Computed values

## griceite (LiF)
RPBE results
remark: of the electrons alone, at long wavelengths
refr. index: 1.42
refractive index anisotropy (Δn): 0.000
experimental value: refractive index 1.3915 (single crystal, at 589 nm, 293 K)